First-principles data

Ba2CdTeO6 in R-3, neutral O vacancy, 30-atom cell, from the pure elements
functional: HSE06
formation energy: 3.08 eV